DFT results

[r²SCAN] amorphous In-Zn mixed oxide with a molar In-to-Zn ratio of 1:1, O atom (bonded to 3 In and 1 Zn; 2.98 Å from the defect) at an O vacancy holding two H (charge 0; as two H on metals; the missing O was bonded to 3 In; nearest metals In at 1.9 Å, In at 2.3 Å, In at 2.4 Å, Zn at 3.2 Å and Zn at 3.3 Å) (remark: not checked against measurements; a learned potential made the glass; includes a lasting rearrangement of the glass; with the core hole its sign may differ): initial-state O 1s core-level binding energy shift relative to the O average in the defect-free film = 0.14 eV, initial-state contribution to the O 1s binding energy shift, referenced to the same atom with no defect present = -0.15 eV
[rev-vdW-DF2//r2SCAN+rVV10] fivefold-coordinated site on GaF₃(011̄2), reaction Ga(PEt3)* + 3 F* → Ga vacancy + GaF3(PEt3)(g) at a top Ga atom (originally bonded to 5 F), 2.01 nm² cell (remark: not checked against measurements; a state may be metastable): energy to desorb the etch product = 4.24 eV
[r2SCAN-D4//ωB97X-D3(BJ)] gas-phase dissociative electron attachment e⁻ + AsMe2(NiPr2) → AsMe2⁻ + NiPr2 (remark: not checked against measurements): thermochemical reaction threshold ΔE(0 K) = 1.49 eV
[DD-PBE0 on HSE06 geometries] beta-Si₃N₄, Si_N–Ti_Si center, charge 0, spin 1/2, on the N site with 3 Si at a mean 1.73 Å, about Cs symmetry, nucleus: Si with 3 N at 1.78 to 1.79 Å, 2.5 Å from the atom with the most spin: spin density integrated over the atom's Voronoi cell = -0.020 electrons
[ωB97X-D3(BJ)] first-order saddle point for formation of Ir(PF₃)₄ and H₂ from IrH(PF₃)₄ and atomic H via gas-phase abstraction, doublet path: magnitude of ν_imag = 561 cm^-1, Σq_Hirshfeld (atoms of reactant 1) = -0.01 e, net spin population on the first reactant fragment = 0.20
[RPBE//r2SCAN+rVV10] bare Al(111) surface, reaction Br* + H* → HBr (ligand's removal by adsorbed hydrogen; following HBr → Br* + H*), 1.10 nm² cell (remark: not checked against measurements): ΔE to the non-interacting products (reaction energy) = 0.80 eV, reaction energy with products still adsorbed = 0.80 eV, energy needed to release the adsorbed product into the gas phase = 0.00 eV
[optB88-vdW//rev-vdW-DF2] PH3 adsorbed on Rh(100) (remark: the same calculation in rev-vdW-DF2 missed its lab check): adsorption energy ΔE_ads (exothermic negative) = -1.75 eV
[rev-vdW-DF2] hydroxylated monoclinic HfO₂(001) slab carrying 7.6 bridging OH groups per square nanometer, band of the O-H stretch of hydrogen-bonded OH bonded to two Hf (the higher in wavenumber of 2 such; one mode per cell) at the reacting site after the step O-H* + O-HfCl3* → (O)2HfCl2* + HCl (earlier: HfCl4 binds at O-H and loses Cl as HCl; one surface proton had also moved), 1.1 nm² cell (remark: the product may have lower forms): d_avg of the bonds involved in the stretching mode = 0.999 angstrom
[LAK on r2SCAN geometries] BAs (F-43m) with a substitutional zinc concentration of 1.1×10²¹ cm⁻³ (3.12% of the boron sublattice), periodic array of neutral dopants, at the undoped r2SCAN lattice, no spin-orbit coupling (remark: not checked against measurements): Fermi level position below the valence band maximum = 0.339 eV, conduction band minimum relative to the Fermi level = 1.861 eV
[rev-vdW-DF2] H-terminated Ge(110) (apart from the reaction site), band of the Ge-H stretch of GeH bonded to three Ge (one mode per cell) beside the reacting site before the step GeH4(g) → GeH3* + H* (at two bonded surface atoms (bare Ge and bare Ge)), 1.4 nm² cell: d_avg of the bonds involved in the stretching mode = 1.566 angstrom
[r²SCAN] amorphous InGaZnO_x (In/Ga/Zn molar ratio 1/4/1), O atom (bonded to 3 Ga and 1 Zn; 2.94 Å from the defect) at an O vacancy holding one H (charge +1; as H on metal; the missing O was bonded to 2 Ga; nearest metals Ga at 1.8 Å, Ga at 2.4 Å, Zn at 2.7 Å, Ga at 2.9 Å and Zn at 3.0 Å) (remark: not checked against measurements; a learned potential made the glass; without the cell's charged background, about 0.2 eV higher per unit of positive charge; with the core hole its sign may differ): initial-state O 1s core-level binding energy shift relative to the O average in the defect-free film = 0.43 eV, initial-state contribution to the O 1s binding energy shift, referenced to the same atom with no defect present = 0.10 eV
[rev-vdW-DF2 with HSE06 band edges] rhombohedral Bi₂Se₃ [R3̄m, rhombohedral], Pb_Bi defect, with the pure elements as reservoirs (remark: not checked against measurements): formation energy with the Fermi level at midgap = 0.13 eV, ground-state defect charge for EF − EV = Eg/2 = -1 e